Simulation summary

Q: What does DFT-r2SCAN give for CoAuZn5 (P4/mmm)?
A: The 3d-projected local density of states at the Fermi level per eV per cobalt atom is 0.75, the 5d-projected local density of states at the Fermi level per eV per gold atom is 0.046 and the 3d-projected local density of states at the Fermi level per eV per zinc atom is 0.007.

Q: What does DFT-r2SCAN give for V4AuInC2 (P-6m2)?
A: The computed band gap Eg is 0.0 eV.